1. NbGa3 (I4/mmm), r2SCAN structure: LAK + Boltzmann transport with a constant mean free path (remark: the same calculation in r2SCAN missed its lab check) apparent carrier density from the size of the mean Hall coefficient at 295 K 0.846 ×10²² cm⁻³, Hall mobility at 295 K per nm of mean free path 1.30 cm²/(V s)
2. cubic LuCu5, r2SCAN lattice parameters and atomic positions: HSE06 + Boltzmann transport with a constant mean free path (remark: the same calculation in r2SCAN missed its lab check) apparent carrier density from the size of the mean Hall coefficient at 295 K 7.97 ×10²² cm⁻³, Hall mobility at 295 K per nm of mean free path 0.646 cm²/(V s)
3. orthorhombic HfMoGe (Pnma, orthorhombic), structure optimized with r2SCAN, axes chosen so that c > a > b: r2SCAN + Boltzmann transport with a constant mean free path (remark: this method missed its lab check; the bands' parts of the mean Hall coefficient nearly cancel, so unequal scattering could change even its sign) apparent carrier density from the size of the mean Hall coefficient at 295 K 3.90 ×10²² cm⁻³, Hall mobility at 295 K per nm of mean free path 0.692 cm²/(V s)
4. orthorhombic Cu2SnTe3 (Imm2, orthorhombic), relaxed using the r2SCAN functional, a the shortest axis and b the longest: r2SCAN with spin–orbit coupling + Boltzmann transport with a constant mean free path (remark: the same calculation in r2SCAN missed its lab check; without dispersion, so weakly bound layers or chains may lie too far apart; its Fermi surface is small, so slight doping could change this greatly; it has a gap, or nearly one, in some functional, so may be no metal; so anisotropic that a polycrystal's value can lie far from the mean) apparent carrier density from the size of the mean Hall coefficient at 295 K 0.118 ×10²² cm⁻³, Hall mobility at 295 K per nm of mean free path 2.35 cm²/(V s)
5. YCu2Sn2 (P4/nmm), r2SCAN structure: r2SCAN + Boltzmann transport with a constant mean free path (remark: this method missed its lab check; the bands' parts of the mean Hall coefficient nearly cancel, so unequal scattering could change even its sign) apparent carrier density from the size of the mean Hall coefficient at 295 K 3.16 ×10²² cm⁻³, Hall mobility at 295 K per nm of mean free path 1.22 cm²/(V s)
6. hcp Tl, r2SCAN lattice parameters and atomic positions: LAK + Boltzmann transport with a constant mean free path (remark: the same calculation in r2SCAN missed its lab check) apparent carrier density from the size of the mean Hall coefficient at 295 K 7.26 ×10²² cm⁻³, Hall mobility at 295 K per nm of mean free path 0.750 cm²/(V s)
7. orthorhombic HfGa (Pbcm, orthorhombic), r2SCAN-relaxed structure, c < b < a: r2SCAN with spin–orbit coupling + Boltzmann transport with a constant mean free path (remark: the same calculation in r2SCAN missed its lab check; so anisotropic that a polycrystal's value can lie far from the mean) apparent carrier density from the size of the mean Hall coefficient at 295 K 1.48 ×10²² cm⁻³, Hall mobility at 295 K per nm of mean free path 1.40 cm²/(V s)
8. tetragonal YNi2Ge2 (I4/mmm, tetragonal), r2SCAN lattice parameters and atomic positions: r2SCAN + Boltzmann transport with a constant mean free path (remark: this method missed its lab check; the bands' parts of the mean Hall coefficient nearly cancel, so unequal scattering could change even its sign) apparent carrier density from the size of the mean Hall coefficient at 295 K 22.5 ×10²² cm⁻³, Hall mobility at 295 K per nm of mean free path 0.248 cm²/(V s)